When intact adsorbed TiBr4 on pristine (001) facet of C54-type TiSi₂ (coverage 0.64 per nm²) is calculated with r2SCAN on r2SCAN+rVV10 geometries (remark: the thin slab distorts; the surface is metastable, as it has a lower form; partly dissociated, with a bond stretched by over 18%), the Φ (with adsorbate) is 4.28 eV. When reacted W(CO)6 (split into C6O5W (on Al) and O (on Al)) on bare Al(111) (coverage 0.91 per nm²) is calculated with r2SCAN on r2SCAN+rVV10 geometries (remark: other products may be lower), the Φ (with adsorbate) is 5.00 eV. We ran r2SCAN on r2SCAN+rVV10 geometries on intact adsorbed SiMe3(NMe2) on pristine platinum (111) substrate (coverage 0.94 per nm²) and found that its Φ (with adsorbate) is 4.22 eV. We ran r2SCAN on r2SCAN+rVV10 geometries on reacted SbI3 (split into Sb (on Cu) and 3 × I (on Cu)) on pristine copper (111) substrate (coverage 1.14 per nm²) (remark: other products may be lower) and found that its Φ (with adsorbate) is 4.73 eV.